We ran PBEsol on HSE06 geometries on the C_O–Fe_Ga complex in β-gallium sesquioxide (space group C2/m) (charge +1, spin 2, on the Ga site with 6 O at a mean 2.00 Å and the O site with 3 Ga at a mean 1.87 Å, about Cs symmetry, nucleus: Ga with 6 O at 1.93 to 2.08 Å, 3.08 Å from the atom with the most spin, mean of 2 alike) (remark: may be spin-contaminated) and found that its e²qQ/h for ⁶⁹Ga is 11.2 MHz and its Voronoi spin population of the atom is 0.006 electrons.